We ran LDA on r2SCAN+rVV10 geometries on a substrate-free HfO₂ film 5 cation layers thick, cut parallel to the (111) plane of the monoclinic P21/c crystal (with 1 NH3 taken up on each face per 49 Å² cell) (remark: not checked against measurements) and found that its surface energy γ (mean of both faces, relative to the crystal and free NH3 at 0 K) is 1.0 J/m^2, its E_form from bulk monoclinic P21/c and free molecular NH₃ at 0 K is 308.2 meV per cation and its integral adsorption energy per NH₃, starting from the uncovered film (negative for exothermic uptake) is -1.904 eV.